face-centered cubic Au(111) covered by orthorhombic TiGe2(001), fit 2 by r2SCAN+rVV10 -> work of separation 2.46 J/m², shortest distance across 2.53 Å, contact potential -1.41 eV
IrSi contact to Ge(110) by r2SCAN with HSE06 band edges -> electron barrier 0.619 eV, hole barrier 0.0337 eV
monoclinic TiS3(001) covered by monoclinic Nb2O5(100) by r2SCAN+rVV10 -> work of separation 0.376 J/m², shortest distance across 3.01 Å, interface dipole 0.590 eV
orthorhombic Te2SO7(010) covered by cubic CdTe(100) by r2SCAN+rVV10 -> work of separation 0.184 J/m², shortest distance across 2.75 Å, interface dipole 0.325 eV
trigonal SnSe2(0001) covered by orthorhombic Cs2S3(110) by r2SCAN+rVV10 -> work of separation 0.291 J/m², shortest distance across 3.47 Å, interface dipole -2.00 eV
monoclinic Ga2O3(100) covered by tetragonal Mo2N(001) by r2SCAN+rVV10 -> shortest distance across 2.13 Å, interface dipole -0.124 eV
cubic YPd3(111)/rhombohedral RbErO2(0001) stack by r2SCAN+rVV10 with HSE06 band edges (remark: this method failed a lab check: a barrier's change between two metals on one substrate; 4f levels left out) -> electron barrier 4.36 eV, hole barrier 0.733 eV
monoclinic TaTe2(20-1) covered by cubic TmMg(100) by r2SCAN+rVV10 -> work of separation 1.94 J/m², shortest distance across 2.95 Å, contact potential -1.81 eV
Fe(100)–ML WSe2 interface by r2SCAN+rVV10 with HSE06 band edges (remark: this method failed a lab check: a barrier's change between two contacts, against spectra) -> electron barrier 0.513 eV, hole barrier 1.24 eV
NaCl-type LiI(110) covered by triclinic Mg2V2O7(001) by r2SCAN+rVV10 -> work of separation 0.415 J/m², shortest distance across 1.92 Å, interface dipole -0.792 eV
marcasite-type OsSb2(010)/rhombohedral NaHoS2(10-14) interface by r2SCAN+rVV10 with HSE06 band edges (remark: 4f levels left out) -> valence offset (film less substrate) 0.587 eV, conduction offset (film less substrate) -1.64 eV
P63/mmc Ti3Al(0001) on P-3m1 Ho2O2Se(0001) by r2SCAN+rVV10 -> shortest distance across 1.98 Å, interface dipole 1.79 eV